Simulation summary

* stannite SnCdAg2S4, tin on the cadmium site (SnCd), growth conditions giving the lowest defect formation energy: r²SCAN+rVV10 with HSE06 band edges (remark: further charges may be stable) formation energy in the +2 charge state with the Fermi level at the valence band maximum -0.26 eV, formation energy in the +1 charge state with the Fermi level at the valence band maximum 0.37 eV, formation energy in the 0 charge state with the Fermi level at the valence band maximum 0.99 eV
* Sr6CaZrB6O18 (R-3, rhombohedral), zirconium vacancy (VZr), growth conditions giving the lowest defect formation energy: r²SCAN with HSE06 band edges formation energy in the 0 charge state with the Fermi level at the valence band maximum 5.85 eV, formation energy in the -3 charge state with the Fermi level at the valence band maximum 10.35 eV, formation energy in the -4 charge state with the Fermi level at the valence band maximum 13.06 eV
* half-Heusler BiPdDy, dysprosium vacancy (VDy), growth conditions giving the lowest defect formation energy: r²SCAN with HSE06 band edges formation energy in the 0 charge state with the Fermi level at the valence band maximum 1.12 eV, formation energy in the -1 charge state with the Fermi level at the valence band maximum 1.13 eV, formation energy in the -2 charge state with the Fermi level at the valence band maximum 1.17 eV, formation energy in the -3 charge state with the Fermi level at the valence band maximum 1.24 eV
* SnI4O12 (P-1, triclinic), fluorine on the oxygen site (FO), 2i, frac. coords. 0.27 0.14 0.55, atomic μ fixed by the host's decomposition phases: r²SCAN+rVV10 with HSE06 band edges formation energy in the +1 charge state with the Fermi level at the valence band maximum -1.34 eV, formation energy in the 0 charge state with the Fermi level at the valence band maximum 1.63 eV, formation energy in the -1 charge state with the Fermi level at the valence band maximum 3.85 eV
* cuspidine (Ca4Si2O7F2), fluorine vacancy (VF), Wyckoff site 4e at 0.43, 0.51, 0.6, growth conditions giving the lowest defect formation energy: r²SCAN with HSE06 band edges (remark: further charges may be stable) formation energy in the +1 charge state with the Fermi level at the valence band maximum -3.06 eV, formation energy in the 0 charge state with the Fermi level at the valence band maximum 1.57 eV, formation energy in the -1 charge state with the Fermi level at the valence band maximum 7.47 eV
* GeIrSe (P2_1, monoclinic), chlorine on the selenium site (ClSe), at (0.34, 0.26, 0.94) on Wyckoff site 2a, growth optimized to form this defect: r²SCAN with HSE06 band edges formation energy in the +1 charge state with the Fermi level at the valence band maximum 0.39 eV, formation energy in the 0 charge state with the Fermi level at the valence band maximum 1.13 eV, formation energy in the -1 charge state with the Fermi level at the valence band maximum 2.00 eV
* Cu2CdSiTeSe3 (Cm), Al on Si's site, in the growth that favours it most: r²SCAN with HSE06 band edges formation energy in the 0 charge state with the Fermi level at the valence band maximum 0.86 eV, formation energy in the -1 charge state with the Fermi level at the valence band maximum 0.97 eV
* Sn2BeMgAs4 (I-4, tetragonal), aluminum on the tin site (AlSn), 2d site at (0, 0.5, 0.75), at the chemical potential limit giving the lowest defect formation energy: r²SCAN+rVV10 with HSE06 band edges formation energy in the 0 charge state with the Fermi level at the valence band maximum 0.95 eV, formation energy in the -1 charge state with the Fermi level at the valence band maximum 0.99 eV